Simulation summary

## acid dissociation [SnCl2(OH)2(H2O)2] ⇌ [SnCl2(OH)3(H2O)]⁻ + H⁺ in water
ωB97M-V/SMD//B3LYP-D4 with 12 explicit outer waters plus a DLPNO-CCSD(T) correction found without them results
remark: the same calculation in ωB97M-V/SMD missed its lab check; the method's mean absolute error on like measurements is 1.9 log units
−log₁₀ K_a (T = 25 °C): 2.6

## aqueous protolytic equilibrium [In(C5H7O2)(H2O)4]²⁺ ⇄ [In(C5H7O2)(OH)(H2O)3]⁺ + H⁺, ligand, in any protonation state: acetylacetonate
PBE0-D3(BJ)/SMD//B3LYP-D4 with no outer waters and a literature proton hydration energy results
remark: the same calculation in ωB97M-V/SMD missed its lab check; the method's mean absolute error on like measurements is 4.1 log units; a structure keeps a stray imaginary mode
−log₁₀ K_a (T = 25 °C): 2.5